Calculated properties

hexagonal ScMnB₄ (P6/mmm) by r²SCAN => average volume per atom 8.8 Å³/atom
Co3Ge2 (R-3m) by r²SCAN => average volume per atom 13.0 Å³/atom
Ta2NbFe3 (P4/mmm) by r²SCAN => average volume per atom 14.4 Å³/atom
triclinic C₁₆H₁₂O₅ (P1̄) by r²SCAN+rVV10 => average volume per atom 8.8 Å³/atom
tetragonal Sr₅Ga₂As (I4/mcm) by r²SCAN => average volume per atom 33.1 Å³/atom
orthorhombic Ni₆Zn₅Ge (Immm) by r²SCAN => average volume per atom 11.7 Å³/atom
monoclinic SrBi₃ (C2/m) by r²SCAN+rVV10 => average volume per atom 34.6 Å³/atom
tetragonal Zr₈Pd₃Zn (P4/mmm) by r²SCAN => average volume per atom 20.1 Å³/atom
trigonal Li₂UI₆ (P3̄1m) by r²SCAN+rVV10 => average volume per atom 36.1 Å³/atom
cubic Lu(BH₄)₃ (Fm3̄c) by r²SCAN => average volume per atom 9.7 Å³/atom
rhombohedral BaSrRhGe (R3m) by r²SCAN+rVV10 => average volume per atom 34.5 Å³/atom
TiNbAl (P63/mmc) by r²SCAN => average volume per atom 16.7 Å³/atom
tetragonal ZrTiCu₂Sn₄ (P4mm) by r²SCAN => average volume per atom 19.4 Å³/atom
monoclinic Sc₄SnTe₄ (C2/m) by r²SCAN+rVV10 => average volume per atom 27.8 Å³/atom
monoclinic K₂MoI₂Cl₄ (C2/m) by r²SCAN+U+rVV10 => average volume per atom 31.1 Å³/atom
orthorhombic Ba₃Au₄Sn₄ (Immm) by r²SCAN => average volume per atom 29.2 Å³/atom